DFT results

- Cs2PF6I in #166: r²SCAN Cs 5p PDOS per atom integrated over occupied states 6.0, barycentre of the filled part of the Cs 5p band referenced to the valence band edge E_v -6.90 eV, P 3p PDOS per atom integrated over occupied states 0.8, barycentre of the filled part of the P 3p band referenced to the valence band edge E_v -8.66 eV, I 5p PDOS per atom integrated over occupied states 5.8, barycentre of the filled part of the I 5p band referenced to the valence band edge E_v -0.12 eV
- MoFr3F6 in #225: HSE calculated smallest direct gap 3.13 eV